Compound, Functional, Remark, Energy of reaction with all species adsorbed separately [eV]
decomposition of surface-bound H2O to surface-bound OH and hydrogen adatom on Mo(111), r²SCAN+rVV10//rev-vdW-DF2, not checked against measurements, -1.20
reaction cyclo[CCHCHCHCH]* → CHCHCHCHC* on Si-terminated tetragonal MoSi2(112), r²SCAN+rVV10//rev-vdW-DF2, not checked against measurements; the surface itself rearranges, -0.44